r2SCAN meta-GGA run on BaSrAg₂P₂ (barium strontium silver phosphide) (P-3m1) (remark: without LO-TO splitting) finished: top zone-centre optical mode = 229 cm^-1